Sn2Ta2ZrHf (Fmm2); HSE06; density of states within about 0.4 eV of the Fermi level 0.399 states/eV per atom
HfNbZn2 (P4/mmm), neutral Hf vacancy, 32-atom cell; mBEEF; density of states within about 0.4 eV of the Fermi level 0.672 states/eV per atom
PtTaSSe3 (P3m1), Sb_{Se} defect (site 3 of 3), site fraction 1/12; r2SCAN+rVV10; density of states within about 0.4 eV of the Fermi level 0.446 states/eV per atom
Al4W (P1); WC; density of states within about 0.4 eV of the Fermi level 0.333 states/eV per atom
Y3NiIn3Si2 (P31m), neutral Y interstitial, 27-atom cell; HSE06; density of states within about 0.4 eV of the Fermi level 0.398 states/eV per atom
dinickel silicide (Ni2Si) (Pnma), Pt_{Ni} defect (site 1 of 2), site fraction 1/16; SCAN; density of states within about 0.4 eV of the Fermi level 0.381 states/eV per atom
filled skutterudite Ru4LaAs12 (Im-3), Pt_{Ru} defect, site fraction 1/8; HSE06; density of states within about 0.4 eV of the Fermi level 0.072 states/eV per atom
La4PoTe3 (Pm-3m); PBEsol; density of states within about 0.4 eV of the Fermi level 0.677 states/eV per atom; highest zone-centre vibration of the computed cell 150.4 cm⁻¹; energy of mixing from LaPo and LaTe in the Fm-3m structure 6.102 meV/atom; shear modulus (Hill average) 22.06 GPa; Young's modulus (Hill average) 59.05 GPa; Poisson's ratio (Hill average) 0.338